First-principles data

Q: What does harmonic transition-state theory on r²SCAN+rVV10//rev-vdW-DF2 give for the reaction Al(C2H5)3* → Al(C2H5)2* + C2H5* on Al/Ni-terminated NiAl(110) precovered with 3.0 Me-amd per nm² (1.64 nm² cell, Me-amd: N,N'-dimethylacetamidinate) (remark: the same calculation in rev-vdW-DF2 missed its lab check on clean surfaces' barriers; the barrier may be too high, as the path starts above the reactants' lowest state; may be too fast, as any rise to the separated fragments isn't counted)?
A: The log10 of the forward rate constant in s⁻¹ (200 °C) is -5.5, the log10 of the forward rate constant in s⁻¹ (300 °C) is -3.0, the log10 of the forward rate constant in s⁻¹ (400 °C) is -1.3 and the log10 of the reaction probability per collision from the gas (300 °C, if the layer doesn't block it) is -15.6.